{"formula": "Zn2SeS", "sg": "P-4m2", "xc": "GGA-PBEsol", "remark": "doubtful: it includes the strain energy of another functional's geometry", "energy of mixing from ZnS and ZnSe in the F-43m structure [meV/atom]": 9.869}
{"formula": "Zn4Se3S", "sg": "P-43m", "xc": "revPBE", "energy of mixing from ZnS and ZnSe in the F-43m structure [meV/atom]": 7.389}